When CsKPt2O4 (space group Amm2) is calculated with r2SCAN, the cell parameter a is 6.064 Å, the unit-cell edge length b is 5.048 Å, the unit-cell edge length c is 11.91 Å, the density is 5.705 g/cm3, the avg. NN distance rNN is 2.182 Å and the shortest interatomic distance is 1.952 Å. When NaHgSe(010) (space group C2/m) (d_slab = 13.4 Å) is calculated with HSE12, the VBM depth below vacuum is 5.45 eV. When the (110) surface of BeSnSb2 (space group I-42d) (6.4 Å film) is calculated with v2-sregTM, the calculated E_gap is 0.00 eV. We ran rVV10 on an arsenic atom occupying a tellurium lattice site (site 4 of 4) in HfSnS2Te2 (space group P3m1) (1 out of 12) and found that its substitution energy E_sub is 0.65 eV. We ran MACE-MPA-0 (machine-learned potential) on a neutral titanium vacancy (12-fold site) in Ti5Co (space group P63/mmc) (Ti-rich limit, 36-atom supercell) and found that its formation energy is 1.36 eV. We ran PBEsol on RuAl2(001) (space group Fddd) (d_slab = 4.4 Å) and found that its workfunction is 4.59 eV. We ran PBEsol on Ti6Cr2C3N5 (space group P1) and found that its electronic DOS in a window of about ±0.4 eV centered on the Fermi energy is 0.357 states/eV per atom, its spin polarization around the Fermi energy is -1.02 % and its maximum spin magnetic moment on a single atom is 1.681 μB. When the (001) surface plane of TlAt (thallium astatide) (space group Fm-3m) (d_slab = 14.0 Å) is calculated with LDA (remark: doubtful: it includes the strain energy of another functional's geometry), the surface energy per unit area is 0.13 J m-2. When the (10-10) surface of ZrIrP (space group P-62m) (16.6 Å film) is calculated with PBEsol (remark: doubtful: the cell's symmetry or starting geometry may have kept it from a lower structure), the workfunction is 3.54 eV. When an aluminum atom occupying a germanium lattice site (site 1 of 2) in LaGe2TaO8 (space group I-4) (1 out of 4) is calculated with PBEsol, the total magnetization of the cell is 0.915 μB and the maximum spin magnetic moment on a single atom is 0.125 μB. When SrCaIrPtSn4 (space group Amm2) is calculated with PBEsol, the B0 is 72 GPa. When NaAg3ZrSe4 (space group P-43m) is calculated with r2SCAN+rVV10, the average volume per atom is 27.3 Å^3/atom.